Computed values

According to Meep, on r2SCAN with the gap of HSE06, 2H-LiNbS2 has an extinction ratio of the wire grid at 248 nm of 44.2 dB and a TM transmittance of the wire-grid polarizer at 248 nm of 30 %. At the Meep, on r2SCAN level, La6Ni6P16S (No. 8) shows an extinction ratio of the wire grid at 248 nm of 35.1 dB and a TM transmittance of the wire-grid polarizer at 248 nm of 44 %. According to Meep, on r2SCAN+U, quadruple perovskite CaCu3Ti4O12 (gap: own, wavelength: 248, period: 100, width: 30, height: 150) has an extinction ratio of the wire grid at 248 nm of 24.6 dB and a TM transmittance of the wire-grid polarizer at 248 nm of 45 %. At the Meep, on r2SCAN with the gap of HSE06 level, Zn2SiTe4 (No. 82) shows an extinction ratio of the wire grid at 248 nm of 38.1 dB and a TM transmittance of the wire-grid polarizer at 248 nm of 43 %. At the Meep, on r2SCAN with the gap of HSE06 level, ordered MgHf0.5Ti0.5N2 (No. 166) shows an extinction ratio of the wire grid at 248 nm of 36.4 dB and a TM transmittance of the wire-grid polarizer at 248 nm of 43 %. At the Meep, on r2SCAN with the gap of G₀W₀@r2SCAN level, LiZr3TaN6 (No. 5) (gap: G0W0, wavelength: 248, period: 100, width: 30, height: 150) shows an extinction ratio of the wire grid at 248 nm of 52.5 dB and a TM transmittance of the wire-grid polarizer at 248 nm of 41 %. According to Meep, on r2SCAN+U with the gap of HSE06, CuPtO3 (No. 12) has an extinction ratio of the wire grid at 248 nm of 35.5 dB and a TM transmittance of the wire-grid polarizer at 248 nm of 40 %. According to Meep, on r2SCAN+rVV10, W2Re4B3 (No. 46) has an extinction ratio of the wire grid at 248 nm of 36.4 dB and a TM transmittance of the wire-grid polarizer at 248 nm of 45 %. According to Meep, on r2SCAN with the gap of HSE06, LiCuIn2Te4 (I-4) has an extinction ratio of the wire grid at 248 nm of 40.0 dB and a TM transmittance of the wire-grid polarizer at 248 nm of 43 %. According to Meep, on r2SCAN with the gap of HSE06, LiAlSiTe4 (No. 82) has an extinction ratio of the wire grid at 248 nm of 43.9 dB and a TM transmittance of the wire-grid polarizer at 248 nm of 39 %. At the Meep, on r2SCAN+rVV10 with the gap of HSE06 level, CsRbMgHg2Te4 (No. 46) shows an extinction ratio of the wire grid at 248 nm of 37.1 dB and a TM transmittance of the wire-grid polarizer at 248 nm of 43 %. At the Meep, on r2SCAN+U with the gap of HSE06 level, CdV2O6 (No. 12) shows an extinction ratio of the wire grid at 248 nm of 20.9 dB and a TM transmittance of the wire-grid polarizer at 248 nm of 51 %. At the Meep, on r2SCAN with the gap of HSE06 level, InTi2O5 (C2/m) shows an extinction ratio of the wire grid at 248 nm of 33.6 dB and a TM transmittance of the wire-grid polarizer at 248 nm of 43 %. According to Meep, on r2SCAN with the gap of HSE06, NpO3 (No. 167) has an extinction ratio of the wire grid at 248 nm of 20.5 dB and a TM transmittance of the wire-grid polarizer at 248 nm of 48 %. At the Meep, on r2SCAN level, Ba2SrOs3Ir3B6 (No. 119) (gap: HSE06, wavelength: 248, period: 100, width: 27, height: 150) shows an extinction ratio of the wire grid at 248 nm of 45.5 dB and a TM transmittance of the wire-grid polarizer at 248 nm of 50 %. According to Meep, on r2SCAN with the gap of HSE06, CaZrN2 (R-3m) has an extinction ratio of the wire grid at 248 nm of 17.8 dB and a TM transmittance of the wire-grid polarizer at 248 nm of 50 %. At the Meep, on r2SCAN+U with the gap of HSE06 level, Cu2PdO4 (No. 74) shows an extinction ratio of the wire grid at 248 nm of 33.5 dB and a TM transmittance of the wire-grid polarizer at 248 nm of 44 %. According to Meep, on r2SCAN with the gap of HSE06, Ba3Hf2TiS9 (No. 194) has an extinction ratio of the wire grid at 248 nm of 17.7 dB and a TM transmittance of the wire-grid polarizer at 248 nm of 49 %. According to Meep, on r2SCAN with the gap of HSE06, SrLa2Se2S2 (No. 24) (gap: HSE06, wavelength: 248, period: 100, width: 30, height: 140) has an extinction ratio of the wire grid at 248 nm of 58.6 dB and a TM transmittance of the wire-grid polarizer at 248 nm of 43 %. At the Meep, on r2SCAN level, BaIr2B2 (No. 70) shows an extinction ratio of the wire grid at 248 nm of 28.3 dB and a TM transmittance of the wire-grid polarizer at 248 nm of 44 %. At the Meep, on r2SCAN+D4 level, Hf2C (No. 166) shows an extinction ratio of the wire grid at 248 nm of 32.9 dB and a TM transmittance of the wire-grid polarizer at 248 nm of 44 %. According to Meep, on r2SCAN with the gap of HSE06, Pd2HfS4 (No. 88) has an extinction ratio of the wire grid at 248 nm of 47.9 dB and a TM transmittance of the wire-grid polarizer at 248 nm of 39 %. At the Meep, on r2SCAN with the gap of HSE06 level, Ti6IrNbO16 (C2/m) (gap: HSE06, wavelength: 248, period: 100, width: 30, height: 150) shows an extinction ratio of the wire grid at 248 nm of 38.8 dB and a TM transmittance of the wire-grid polarizer at 248 nm of 40 %. At the Meep, on r2SCAN+rVV10 with the gap of G₀W₀@r2SCAN level, Pt2ThSe4 (No. 88) (gap: G0W0, wavelength: 248, period: 100, width: 30, height: 150) shows an extinction ratio of the wire grid at 248 nm of 47.4 dB and a TM transmittance of the wire-grid polarizer at 248 nm of 40 %. According to Meep, on r2SCAN, MgNb2N3 (No. 182) has an extinction ratio of the wire grid at 248 nm of 45.9 dB and a TM transmittance of the wire-grid polarizer at 248 nm of 42 %. At the Meep, on r2SCAN level, LuHfAu4 (No. 123) shows an extinction ratio of the wire grid at 248 nm of 34.8 dB and a TM transmittance of the wire-grid polarizer at 248 nm of 44 %. According to Meep, on r2SCAN with the gap of HSE06, Li5Ag2CuMg4Ge4Te16 (P2) has an extinction ratio of the wire grid at 248 nm of 54.7 dB and a TM transmittance of the wire-grid polarizer at 248 nm of 41 %. At the Meep, on r2SCAN level, Ba2PbInTi2Nb2O12 (No. 115) shows an extinction ratio of the wire grid at 248 nm of 51.1 dB and a TM transmittance of the wire-grid polarizer at 248 nm of 41 %. At the Meep, on r2SCAN with the gap of HSE06 level, TlBiO2 (No. 57) shows an extinction ratio of the wire grid at 248 nm of 39.8 dB and a TM transmittance of the wire-grid polarizer at 248 nm of 43 %. According to Meep, on r2SCAN, ordered Zr0.75Ti0.25Ta4N6 (No. 149) has an extinction ratio of the wire grid at 248 nm of 62.5 dB and a TM transmittance of the wire-grid polarizer at 248 nm of 41 %. According to Meep, on r2SCAN with the gap of G₀W₀@r2SCAN, Al3Te5 (No. 4) (gap: G0W0, wavelength: 248, period: 100, width: 30, height: 150) has an extinction ratio of the wire grid at 248 nm of 44.8 dB and a TM transmittance of the wire-grid polarizer at 248 nm of 35 %. At the Meep, on r2SCAN with the gap of HSE06 level, Ca3LaBiTe3 (No. 123) shows an extinction ratio of the wire grid at 248 nm of 38.8 dB and a TM transmittance of the wire-grid polarizer at 248 nm of 43 %.